Calculated properties

MgCdS2 in P3m1, no. 156 (uniaxial strain ε = -2% along [1-100]) was studied in PBEsol, where its total energy per atom referenced to zero strain equals 1.453 meV atom⁻¹ and its stress along the uniaxial loading direction (positive for tension) equals -0.940 GPa.

Within vdW-DF-cx, Ba2PdCuP2 in P-6m2 is found to have a ΔEf of -0.91 eV/atom.